compound  case  functional  remark  change in adsorption energy relative to the clean surface (positive = weaker binding) [eV]
atomic I adsorbed on Ru(0001) precovered with 1.3 dmpd per nm²  1.59 nm² cell, dmpd: 2,4-dimethylpentadienyl  rev-vdW-DF2  this method missed its lab check on clean surfaces; the clean surface's cell may differ in width  0.06